formula	case	method	remark	thermochemical onset at 0 K [eV]
gas-phase dissociative electron attachment e⁻ + SiCl(OMe)3 → Si(OMe)3⁻ + Cl	-	PBE0-D3(BJ)//ωB97X-D3(BJ)	not checked against measurements	3.75
gas-phase dissociative ionization e⁻ + RuCpH(CO) → RuCp(CO)⁺ + H + 2 e⁻	-	PBE0-D3(BJ)//ωB97X-D3(BJ)	not checked against measurements	9.39
the gas-phase dissociative electron attachment e⁻ + In(allyl)Me → In(allyl) + CH3⁻	-	r2SCAN-D4//ωB97X-D3(BJ)	not checked against measurements; a structure keeps a stray imaginary mode	0.85
gas-phase dissociative ionization e⁻ + HNMe2 → NHMe⁺ (rearranged) + CH3 + 2 e⁻	parent molecule: dimethylamine	ωB97M-V//ωB97X-D3(BJ)	-	9.37
the gas-phase dissociative ionization e⁻ + Mo(CO)3(NH3) → Mo(CO)2(NH3)⁺ + CO + 2 e⁻	-	PBE0-D3(BJ)//ωB97X-D3(BJ)	not checked against measurements; a ground state's spin is unsure	9.06
gas-phase dissociative ionization e⁻ + SiMe2(OSiMe3)2 → SiMe2(OSiMe3) + OSiMe3⁺ (rearranged) + 2 e⁻	parent molecule: octamethyltrisiloxane	ωB97M-V//ωB97X-D3(BJ)	not checked against measurements	12.07
the gas-phase dissociative electron attachment e⁻ + AlClBr → AlCl⁻ + Br	-	ωB97M-V//ωB97X-D3(BJ)	not checked against measurements	2.09
gas-phase dissociative electron attachment e⁻ + MoCl(OEt) → MoCl⁻ + OEt	-	ωB97M-V//ωB97X-D3(BJ)	not checked against measurements; a ground state's spin is unsure; a structure keeps a stray imaginary mode	2.38
gas-phase dissociative ionization e⁻ + InH2(tBu) → InH2 + tBu⁺ + 2 e⁻	-	ωB97M-V//ωB97X-D3(BJ)	not checked against measurements	8.82
the gas-phase dissociative electron attachment e⁻ + AgCl(PMe3) → AgCl⁻ + PMe3	-	ωB97M-V//ωB97X-D3(BJ)	not checked against measurements	0.34
fragmentation of a free Ni(NH$_{2}$) molecule into Ni⁺ + NH$_{2}$⁻ by inelastic electron scattering	-	PBE0-D3(BJ)//ωB97X-D3(BJ)	not checked against measurements; the double hybrid and the other functionals disagree	9.93
the gas-phase ion-pair formation e⁻ + C2F3 → CF2C⁺ + F⁻ + e⁻	parent molecule: trifluorovinyl radical	ωB97M-V//ωB97X-D3(BJ)	not checked against measurements	11.79